DFT results

When Co₂RhIr (P4mm) is calculated with r2SCAN+SOC, the magnetic anisotropy constant K is 4.29 MJ/m³ and the MAE is 0.67 meV per magnetic atom. When VPdSi (Pnma) is calculated with r2SCAN+SOC, the magnetic anisotropy constant K is 0.13 MJ/m³ and the MAE is 0.036 meV per magnetic atom. We ran r2SCAN+SOC on NiPdPtCu (P4mm) and found that its magnetic anisotropy constant K is -2.82 MJ/m³ and its MAE is -0.93 meV per magnetic atom. When Ag2NbVS4 (P-6m2) is calculated with r2SCAN+SOC, the magnetic anisotropy constant K is 0.014 MJ/m³ and the MAE is 0.013 meV per magnetic atom. When Mg2CrPt9 (P4/mmm) is calculated with r2SCAN+SOC, the magnetic anisotropy constant K is 1.31 MJ/m³ and the MAE is 1.5 meV per magnetic atom. We ran r2SCAN+SOC on W₂CrRh₉ (P4/mmm) and found that its magnetic anisotropy constant K is 1.27 MJ/m³ and its MAE is 1.3 meV per magnetic atom. We ran r2SCAN+SOC on FeRh₂ (Cmmm) and found that its magnetic anisotropy constant K is 0.067 MJ/m³ and its MAE is 0.017 meV per magnetic atom. When TiCoRuSn (F4̄3m) is calculated with r2SCAN+SOC, the magnetic anisotropy constant K is -0.22 MJ/m³ and the MAE is -0.081 meV per magnetic atom. We ran r2SCAN+SOC on SrNi₂Cu (R3̄m) and found that its magnetic anisotropy constant K is 0.0005 MJ/m³ and its MAE is 0.0001 meV per magnetic atom. When LaBi₃Mn₄O₁₂ (Pm) is calculated with r2SCAN+SOC, the magnetic anisotropy constant K is 0.51 MJ/m³, the MAE is 0.19 meV per magnetic atom, the anisotropy field Ba is 1.7 T, the κ (magnetic hardness) is 1.05 and the upper limit of the energy product is 116 kJ/m³. We ran r2SCAN+SOC on HfCoIr (Imma) and found that its magnetic anisotropy constant K is 2.19 MJ/m³, its MAE is 0.62 meV per magnetic atom, its anisotropy field Ba is 12 T, its κ (magnetic hardness) is 3.59 and its upper limit of the energy product is 42 kJ/m³. When Ta₃FeRu₄ (Pmmm) is calculated with r2SCAN+SOC, the magnetic anisotropy constant K is 0.35 MJ/m³ and the MAE is 0.27 meV per magnetic atom.